DFT results

r2SCAN run on Ca₈MgN₄ in #87 finished: heat of formation = -0.78 eV/atom
r2SCAN+U run on Sr₅Fe₅O₁₄ in #47 finished: heat of formation = -2.29 eV/atom
r2SCAN run on BiCuS₂ in #6 finished: heat of formation = -0.31 eV/atom [experiment: BiCuS2 (Pnma): formation enthalpy -138.2 kJ/mol, or -0.3581 eV/atom (298 K, EMF)]
r2SCAN run on adamite-type Zn₂(PO₄)(OH) finished: heat of formation = -1.92 eV/atom